First-principles data

[MACE-MPA-0 (machine-learned potential)] ZnSb2 (Pa-3): lowest optical phonon at the zone centre (negative if imaginary) = 10.62 cm⁻¹
[DFT (LDA)] ZrSe2 (P-3m1, #164): lowest optical phonon at the zone centre (negative if imaginary) = 121.5 cm⁻¹
[DFT-PBE] ordered W0.5Mo0.5N (P3m1, #156): lowest optical phonon at the zone centre (negative if imaginary) = 94.56 cm⁻¹
[PET-OMAD-S (machine-learned potential)] zinc-blende HgSe (F-43m, #216), ε_biax = +1.5% in the (001) plane: lowest optical phonon at the zone centre (negative if imaginary) = 119.1 cm⁻¹